r2SCAN meta-GGA gives KH2PO3S (Cm, monoclinic) a minimum H–O interatomic distance of 1.02 Å, a minimum P–O interatomic distance of 1.53 Å, a minimum P–S interatomic distance of 1.97 Å and a minimum K–O interatomic distance of 2.81 Å.